Simulation summary

TiZrSe₄ (P-3m1, no. 164) / rVV10 (remark: without LO-TO splitting) / highest optical phonon frequency at Γ 265 cm⁻¹
SrSnS3 (R-3c), on the lattice of BaSnS3 / PBEsol (remark: without LO-TO splitting) / highest optical phonon frequency at Γ 311 cm⁻¹
molybdenum diphosphide (C2/m, no. 12), under 6 GPa pressure / r2SCAN (remark: without LO-TO splitting) / highest optical phonon frequency at Γ 495 cm⁻¹
LaNbGe (P4/nmm, no. 129) / PET-OMat-S (machine-learned potential) (remark: without LO-TO splitting) / highest optical phonon frequency at Γ 226 cm⁻¹
ScMo5 (C2/m), +1.5% biaxial strain in the (001) plane / SevenNet-0 (machine-learned potential) (remark: without LO-TO splitting) / highest optical phonon frequency at Γ 233 cm⁻¹
MnCu₈ (I4/mmm, no. 139) / PBEsol (remark: not the ground state; without LO-TO splitting) / highest optical phonon frequency at Γ 247 cm⁻¹
Pd₂In₃ (P-3m1, no. 164), -1.6% (0001) biaxial strain / PET-OMat-S (machine-learned potential) (remark: without LO-TO splitting) / highest optical phonon frequency at Γ 165 cm⁻¹
AgTl₂AlF₆ (Fm-3m, no. 225) / r2SCAN (remark: without LO-TO splitting) / highest optical phonon frequency at Γ 562 cm⁻¹